At the DFT (PBEsol) level, SnGe [P-6m2] (-0.75% uniaxial strain along [0001]) shows a density of states within about 0.2 eV of the Fermi energy of 0.050 states/eV per atom, a strain energy E_s of 0.557 meV/atom and a stress along the uniaxial loading direction (positive for tension) of -0.840 GPa.
According to DFT (r2SCAN), the barium arsenide Ba2As [I4/mmm, #139] (biaxial ε_∥ = +1.5%, (100) plane) has a density of states within about 0.2 eV of the Fermi energy of 0.530 states/eV per atom, a strain energy E_s of 3.630 meV/atom and a mean in-plane stress σ_∥ (positive = tensile) of 1.028 GPa.
At the OFR2 level, Ti2TaIn intermetallic [P4/mmm, #123] shows a density of states within about 0.2 eV of the Fermi energy of 0.944 states/eV per atom and a mean Fermi speed of 3.314 10⁵ m/s.
According to LDA (VWN), theta-TaN [P-6m2] has a density of states within about 0.2 eV of the Fermi energy of 0.037 states/eV per atom.
At the HSE06+D3(BJ) level, Hf3S2SeTe3 [R3] (-1% biaxial strain in the (0001) plane) shows a density of states within about 0.2 eV of the Fermi energy of 0.081 states/eV per atom, a strain energy E_s of 2.028 meV/atom and a mean in-plane stress σ_∥ (positive = tensile) of -1.218 GPa.
At the vdW-DF3-opt1 level, the tantalum molybdenum nitride Ta2MoN3 [R32, #155] (+2% strain along the [0001] axis, no transverse cell relaxation) shows a density of states within about 0.2 eV of the Fermi energy of 0.406 states/eV per atom, a strain energy E_s of 9.695 meV/atom and a stress along the uniaxial loading direction (positive for tension) of 14.70 GPa.
According to DFT (PBEsol), WMo3 intermetallic [P4/nmm, #129] (remark: doubtful) has a density of states within about 0.2 eV of the Fermi energy of 0.523 states/eV per atom.
According to LDA (VWN), the indium antimonide In2Sb [P63/mmc, #194] (in the unit cell of In2Bi) (remark: doubtful) has a density of states within about 0.2 eV of the Fermi energy of 0.416 states/eV per atom.